HSE06+SOC gives In0.125Al0.875As0.875P0.125/AlAs on GaAs(001) a CBO (second layer relative to the first layer) of -0.0130 eV, a VBO (first layer relative to the second layer) of 0.0808 eV, a calculated E_g(first layer) of 1.90 eV and a calculated E_g(second layer) of 1.97 eV.
r2SCAN+rVV10 predicts that Fm-3m TiN(100) on a Pm-3m RbAu(110) substrate, lattice match 2 (remark: this method failed a lab check: work of separation) has a work of separation (WoS) of 0.594 J/m2.
r2SCAN+rVV10 predicts that I4₁/amd TaBO₄(100) on a Fd-3m Ge(110) substrate has a work of separation (WoS) of 1.30 J/m2, a d_min (film–substrate) of 1.90 angstrom and an interface dipole barrier of 0.372 eV.
r2SCAN+rVV10 gives I-42m Cu₂ZnGeSe₄(001) on a Fm-3m MgS(100) substrate a work of separation (WoS) of 0.430 J/m2, a d_min (film–substrate) of 2.31 angstrom and an interface dipole barrier of 0.721 eV.
r2SCAN gives Ta₃Sb deposited on a-HfO₂ (remark: a learned potential made the glass; this method failed a lab check: effective work function on HfO₂) a WF_eff of 4.06 eV.
r2SCAN+rVV10 predicts that I4/mcm V₅Si₃(110) on an I222 Ag₂BaSnS₄(001) substrate has a d_min (film–substrate) of 2.29 angstrom and an interface dipole barrier of -0.913 eV.
r2SCAN+rVV10 with HSE06 band edges predicts that R3m InSe(0001) on Pnma BaI2(001) has a VBO (film relative to the substrate) of 0.107 eV and a CBO (film relative to the substrate) of -2.67 eV.
r2SCAN+rVV10 with HSE06 band edges gives Pa-3 PtP2(100) on I4/mmm Ba2SnO4(001) a VBO (film relative to the substrate) of 3.17 eV and a CBO (film relative to the substrate) of 0.504 eV.
r2SCAN+rVV10 with HSE06 band edges predicts that P4₂/nmc ZrO₂(100)/P4₂/mnm NiF₂(100) has a VBO (film relative to the substrate) of 0.387 eV and a CBO (film relative to the substrate) of 0.0908 eV.
r2SCAN+rVV10 gives I41/amd ScVO4(110) on P63mc ZnO(11-20) a work of separation (WoS) of 0.691 J/m2, a d_min (film–substrate) of 1.99 angstrom and an interface dipole barrier of 0.341 eV.
r2SCAN+rVV10 gives I4/mmm In(101) on a P-31c Ti₃O(0001) substrate a work of separation (WoS) of 2.67 J/m2, a d_min (film–substrate) of 2.89 angstrom and a work function difference (film minus the substrate) of -0.693 eV.
r2SCAN gives a Sn₂Mg₂Sb₃N(001) slab in C2 a γ_surf of 0.52 J/m2.
r2SCAN+rVV10 gives P4/nmm BiOF(001) on a P-3m1 MgO₂H₂(0001) substrate a work of separation (WoS) of 0.397 J/m2, a d_min (film–substrate) of 1.79 angstrom and an interface dipole barrier of 0.676 eV.
r2SCAN+rVV10 predicts that Fd-3m LaPt₂(111) on a Fm-3m Cu(111) substrate, lattice match 3 has a work of separation (WoS) of 2.77 J/m2, a d_min (film–substrate) of 2.45 angstrom and a work function difference (film minus the substrate) of -1.01 eV.
r2SCAN+rVV10 with HSE06 band edges gives P6₃/mmc InGaO₃(0001)/Pbam Bi₂Al₄O₉(100) a VBO (film relative to the substrate) of -1.80 eV and a CBO (film relative to the substrate) of -2.36 eV.
r2SCAN predicts that In₃AuO₆ in P-1 has a calculated min. direct gap of 1.98 eV.
r2SCAN predicts that Lu₄Ra₃O₉ in R-3m has a calculated min. direct gap of 3.41 eV.
r2SCAN+rVV10, without spin-orbit coupling, averaged at 300 K, over all directions predicts that AlIn₂N₃ in Cmc2₁ has an average hole effective mass of 1.80 m0.
r2SCAN predicts that RuTa in P4/mmm has a magnetic moment of 0.00 Bohr magnetons per atom.
r2SCAN+rVV10 with HSE06 band edges predicts that Im-3m Li(110) on a Cm ScAl₃N₄(010) [wurtzite (11-20)] substrate (remark: this method failed a lab check: a barrier's change between two metals on one substrate) has an n-type Schottky barrier of 2.00 eV and a p-type Schottky barrier of 3.04 eV.
r2SCAN+rVV10 with HSE06 band edges predicts that I4/mmm Sr₄As₂O(001)/P2₁ HfZrO₄(001) [ferroelectric hafnia (100)] has a VBO (film relative to the substrate) of 3.24 eV and a CBO (film relative to the substrate) of -0.732 eV.
r2SCAN+rVV10 predicts that Fm-3m LaS(100) on a Fm-3m Ir(100) substrate, lattice match 2 has a work of separation (WoS) of 3.17 J/m2, a d_min (film–substrate) of 2.78 angstrom and a work function difference (film minus the substrate) of -3.62 eV.
r2SCAN+rVV10 with HSE06 band edges predicts that Fd-3m LiGa(110) on a P2₁/c Sr₂B₂O₅(001) substrate (remark: this method failed a lab check: a barrier's change between two metals on one substrate) has an n-type Schottky barrier of 2.27 eV and a p-type Schottky barrier of 3.89 eV.
r2SCAN+rVV10 with HSE06 band edges gives Imma SiB₃(010)/I-42d CuInSe₂(101) a VBO (film relative to the substrate) of -0.900 eV and a CBO (film relative to the substrate) of 0.548 eV.